Simulation summary

transition-state theory on r2SCAN+rVV10 gives the reaction [C4H9S]* + TiI4 → I* + [C4H9S]TiI3 at a full inhibitor layer of butanethiol (bound by BuSH → C4H9S* + ½ H2; 5.7 per nm²), less one molecule per cell, on clean Ru(0001) surface (1.57 nm² cell, gas at 10 Pa) (remark: not checked against measurements; from a constrained structure, not a true saddle; the products lie above the transition state; the top may be a constrained point on the way into the layer; with estimated vibrations) a log10 of the reaction probability per collision (400 °C) of -3.1. HSE06-D3(BJ)//r2SCAN+rVV10 predicts that the reaction O-H* + Hf(MeCp)2Me(OMe) → O-Hf(MeCp)2Me* + MeOH (Hf(MeCp)2Me(OMe) = methoxo(methyl)bis(methylcyclopentadienyl)hafnium) on dried amorphous SiO2, with strained, exposed Si and 1.4 free OH per nm² (1.45 nm² cell) (remark: not checked against measurements; one patch of a glass that a learned potential made; the gaseous product is hardly bound there; the slab has a lower form) has a reaction energy (from the separated reactants to the adsorbed products) of -1.06 eV. r2SCAN+rVV10 predicts that bis(ethylcyclopentadienyl)ruthenium adsorbed on clean Cu(100) surface (1.01 nm² cell) (remark: crowded by its periodic images) has a shortest distance from the molecule's C to the surface's Cu of 2.49 Å and a net Bader charge of the adsorbed molecule of -0.02 e. transition-state theory on r2SCAN+rVV10 predicts that H2 adsorbed on TiN(111), with a full layer of O in the places of the next N, and H on one O in three, carrying the product of O-H* + Mo(NMe2)4 → O-Mo(NMe2)3* + HNMe2 (0.93 nm² cell, gas at 10 Pa) (remark: not checked against measurements; the precursor's own reaction is doubtful) has a log10 of the equilibrium fractional coverage by the intact molecule, ignoring reactions (250 °C) of -7.7. transition-state theory on rev-vdW-DF2//r2SCAN+rVV10 predicts that the reaction [C6H6N]* + HfCp(OMe)3 → OMe* + [C6H6N]Hf(C5H5)(OMe)2 (HfCp(OMe)3 = (cyclopentadienyl)trimethoxohafnium) at a full inhibitor layer of aniline (bound by aniline + OH* → C6H6N* + H2O; 4.2 per nm²), less one molecule per cell, on amorphous HfO₂ with 6.7×10¹⁴ OH/cm² (1.19 nm² cell, gas at 10 Pa) (remark: not checked against measurements; from a constrained structure, not a true saddle; in the adsorbed product the ligand only bridges to the surface; one patch of a glass that a learned potential made; the products lie above the transition state; with estimated vibrations) has a log10 of the net rate per site in s⁻¹, ignoring competing reactions (150 °C) of -12.7, a log10 of the net rate per site in s⁻¹, ignoring competing reactions (250 °C) of -12.1 and a log10 of the net rate per site in s⁻¹, ignoring competing reactions (350 °C) of -11.7. transition-state theory on ωB97M-V//r2SCAN+rVV10 predicts that bis(ethylbenzene)molybdenum adsorbed on adsorbate-free amorphous Al₂O₃ (1.11 nm² cell, gas at 10 Pa) (remark: not checked against measurements; crowded by its periodic images; includes a rearrangement of the surface; one patch of a glass that a learned potential made) has a log10 of the equilibrium fractional coverage by the intact molecule, ignoring reactions (250 °C) of 0.0. r2SCAN+rVV10 gives the reaction TaCl5 → TaCl4* + Cl* at a full inhibitor layer of aniline (bound by aniline → C6H6N* + ½ H2; 2.7 per nm²) on clean W(110) surface (1.48 nm² cell) (remark: an unconfirmed saddle) a reacting Ta-Cl distance at the transition state of 3.10 Å and a reacting Cl-W distance at the transition state of 2.57 Å. r2SCAN+rVV10 predicts that the reaction Ru(tmm)(CO)3 → C7H5O3Ru* + H* (by C-H scission, and then H2O leaves to the gas; Ru(tmm)(CO)3 = tricarbonyl(trimethylenemethane)ruthenium) at a full inhibitor layer of butylphosphonic acid (bound by BuPO3H2 → PC4H10O3* + H*; 2.8 per nm²) on wurtzite CoO(0001) with 5.7 bridging OH per nm² (a model of cobalt's native oxide) (1.40 nm² cell) (remark: not checked against measurements) has a reaction energy (from the separated reactants to the adsorbed products) of 1.77 eV and a reaction energy (from the separated reactants to the separated products) of 2.65 eV. transition-state theory on rev-vdW-DF2//r2SCAN+rVV10 predicts that the reaction MoF6 → MoF4* + F* + F* at a full inhibitor layer of trimethoxy(propyl)silane (bound by Si(nPr)(OMe)3 → SiC5H13O2* + CH2O* + ½ H2; 2.0 per nm²) on clean Mo(110) surface (1.54 nm² cell, gas at 10 Pa) (remark: not checked against measurements; from a constrained structure, not a true saddle; the adsorbed precursor is ionized, so this holds only at about one per cell; the inhibitors move aside, over an unknown barrier; the rate leaves out the wait in a deeper state, so may be far too fast; the top may be a constrained point on the way into the layer; with estimated vibrations) has a log10 of the rate constant of the reaction from the adsorbed state in s⁻¹ (400 °C) of 9.3. transition-state theory on HSE06-D3(BJ)//r2SCAN+rVV10 gives the reaction Mo(CO)3(cht·H)* + H2 → MoH(CO)3* + cht·H2 on amorphous WO3 with 4.1 OH per nm² (a model of tungsten's native oxide), carrying the product of O-H* + Mo(cht)(CO)3 → O-Mo(CO)3(cht·H)* (1.46 nm² cell, gas at 10 Pa) (remark: not checked against measurements; a higher saddle may lie on the way; one patch of a glass that a learned potential made; the precursor's own reaction is doubtful) a Arrhenius activation energy of the reaction from the adsorbed state (250 °C) of 1.16 eV, a log10 of the rate constant of the reaction from the adsorbed state in s⁻¹ (250 °C) of -1.2 and a log10 of the reaction probability per collision (250 °C) of -13.3. rev-vdW-DF2//r2SCAN+rVV10 predicts that MoCl5 adsorbed on Si(100)-(2×1), with one NH2 and one H on each dimer, and every NH2 on the same side of the row (1.18 nm² cell) (remark: not checked against measurements; includes a rearrangement of the surface; the adsorbed molecule has a nearly broken bond) has a molecular adsorption energy (negative if bound) of -1.76 eV.